{"formula": "O vacancy with added F near the amorphous SiO2/amorphous InGaZnO4 interface", "case": "5.6 Å into the amorphous SiO2 from interface 1", "xc": "HSE06", "remark": "one site in one model; a lower state of another sort isn't counted; not checked against measurements", "F binding energy relative to interstitial F 3.8 Å into a-SiO2, positive if bound, E_F at the VBM of a-InGaZnO4 [eV]": 3.29}